When La3YAl4O12 in Im-3m is calculated with DFT-PBEsol (remark: doubtful: the cell and its end members may not have kept one structure), the energy of mixing from LaAlO3 and YAlO3 in the Pm-3m structure is 2.962 meV/atom.